With HSE06, we obtain for Ta in an interstitial position (Taᵢ) in β-silicon nitride (charge -2, spin 1/2, about C1 symmetry, nucleus: Si with 4 N at 1.73 to 1.76 Å, 3.51 Å from the atom with the most spin) (remark: a lower, rearranged state exists; the isotropic part lacks core polarization) a principal ²⁹Si hyperfine value (smallest in size) of -8.50 MHz, a principal ²⁹Si hyperfine value (middle in size) of -9.02 MHz and a principal ²⁹Si hyperfine value (largest in size) of -9.66 MHz.
With HSE06, we obtain for B on Si's site next to interstitial Si in diamond cubic Si (Fd-3m) (charge 0, spin 1/2, about Cs symmetry, nucleus: Si with 4 Si at 2.32 to 2.38 Å, 4.58 Å from the atom with the most spin) (remark: this charge is never the stable one; rough, as it's sensitive to the k-mesh; the isotropic part lacks core polarization) a principal ²⁹Si hyperfine value (smallest in size) of -0.17 MHz, a principal ²⁹Si hyperfine value (middle in size) of -1.15 MHz and a principal ²⁹Si hyperfine value (largest in size) of -9.23 MHz.